First-principles data

ordered Mg0.5Cd0.5Se [No. 160], -3.6% uniaxial strain along [0001]; DFT-HSE06; calculated direct band gap: 2.296 eV; energy relative to the unstrained structure: 7.313 meV per atom; uniaxial normal stress (compression negative): -2.158 GPa
KLa2NbO6 [C2/m]; DFT-HSE06; calculated direct band gap: 5.321 eV
ordered Rb0.5Na0.5InBr2 [No. 10], on the lattice of KNaIn2Br4; EV93; calculated direct band gap: 2.677 eV
SrAuH3 [No. 160], on the lattice of BaAuH3; HSE12s; calculated direct band gap: 3.375 eV